DFT results

Calculations on a-Al$_2$O$_3$ covered by crystalline Ti$_3$ZrN$_4$, interfacial oxygen 7 nm⁻² with r²SCAN (remark: a learned potential made the glass; this method failed its lab check) yield an effective work function of 5.304 eV. With r²SCAN, we obtain for Ir3Sb on amorphous ZrO2 (remark: a learned potential made the glass; this method failed a lab check: effective work function on HfO₂) an effective work function of 4.769 eV. With r²SCAN, we obtain for a-HfO$_2$ covered by Cd$_3$Bi (remark: a learned potential made the glass; this method failed a lab check: effective work function on HfO₂) an effective work function of 3.946 eV. Calculations on a-Al$_2$O$_3$ covered by crystalline Zr$_3$WC$_4$, interfacial oxygen 7 nm⁻² with r²SCAN (remark: a learned potential made the glass; this method failed its lab check) yield an effective work function of 4.321 eV. With r²SCAN, we obtain for a-HfO$_2$ covered by crystalline NbWC$_2$ (remark: a learned potential made the glass; this method failed its lab check) an effective work function of 4.042 eV. Calculations on crystalline MoZrN2 on amorphous ZrO2 with 2 O/nm² between them with r²SCAN (remark: a learned potential made the glass; this method failed its lab check) yield an effective work function of 4.046 eV. Calculations on a-HfSiO$_4$ covered by crystalline Mo$_3$Ag, interfacial oxygen 2 nm⁻² with r²SCAN (remark: a learned potential made the glass; this method failed its lab check) yield an effective work function of 4.471 eV. With r²SCAN, we obtain for a-Al$_2$O$_3$ covered by crystalline NbAlN$_2$, interfacial oxygen 2 nm⁻² (remark: a learned potential made the glass; this method failed its lab check) an effective work function of 3.688 eV. With r²SCAN, we obtain for Ag3Os on amorphous Al2O3 (remark: a learned potential made the glass; this method failed a lab check: effective work function on HfO₂) an effective work function of 4.146 eV. Calculations on a-HfO$_2$ covered by CuFe with r²SCAN (remark: a learned potential made the glass; this method failed a lab check: effective work function on HfO₂) yield an effective work function of 4.031 eV. With r²SCAN, we obtain for a-ZrO$_2$ covered by largely disordered Cd$_3$Pt (remark: a learned potential made the glass; this method failed its lab check) an effective work function of 3.942 eV. Calculations on a-HfSiO$_4$ covered by largely disordered Ca$_3$Mo, interfacial oxygen 7 nm⁻² with r²SCAN (remark: a learned potential made the glass; this method failed its lab check) yield an effective work function of 3.470 eV. Calculations on a-HfSiO$_4$ covered by NiTi with r²SCAN (remark: a learned potential made the glass; this method failed a lab check: effective work function on HfO₂) yield an effective work function of 3.963 eV. Calculations on a-HfSiO$_4$ covered by crystalline W$_3$Al with r²SCAN (remark: a learned potential made the glass; this method failed its lab check) yield an effective work function of 4.448 eV. Calculations on crystalline MoAlC2 on amorphous ZrO2 with 7 O/nm² between them with r²SCAN (remark: a learned potential made the glass; this method failed its lab check) yield an effective work function of 3.962 eV. With r²SCAN, we obtain for a-HfO$_2$ covered by MoNb (remark: a learned potential made the glass; this method failed a lab check: effective work function on HfO₂) an effective work function of 3.809 eV. With r²SCAN, we obtain for a-ZrO$_2$ covered by crystalline V, interfacial oxygen 4.5 nm⁻² (remark: a learned potential made the glass; this method failed its lab check) an effective work function of 3.748 eV. Calculations on a-ZrO$_2$ covered by crystalline PtW with r²SCAN (remark: a learned potential made the glass; this method failed its lab check) yield an effective work function of 4.343 eV. Calculations on a-HfSiO$_4$ covered by Au with r²SCAN (remark: a learned potential made the glass; this method failed a lab check: effective work function on HfO₂) yield an effective work function of 5.003 eV. With r²SCAN, we obtain for a-ZrO$_2$ covered by crystalline Rh, interfacial oxygen 4.5 nm⁻² (remark: a learned potential made the glass; this method failed its lab check) an effective work function of 5.389 eV. With r²SCAN, we obtain for a-HfSiO$_4$ covered by crystalline Y, interfacial oxygen 4.5 nm⁻² (remark: a learned potential made the glass; this method failed its lab check) an effective work function of 3.489 eV. With r²SCAN, we obtain for a-Al$_2$O$_3$ covered by crystalline V$_3$ScN$_4$ (remark: a learned potential made the glass; this method failed its lab check) an effective work function of 3.757 eV. With r²SCAN, we obtain for a-HfSiO$_4$ covered by crystalline Nb$_3$TiN$_4$, interfacial oxygen 7 nm⁻² (remark: a learned potential made the glass; this method failed its lab check) an effective work function of 5.898 eV. Calculations on a-ZrO$_2$ covered by largely disordered La$_3$Hf, interfacial oxygen 2 nm⁻² with r²SCAN (remark: a learned potential made the glass; this method failed its lab check) yield an effective work function of 3.320 eV.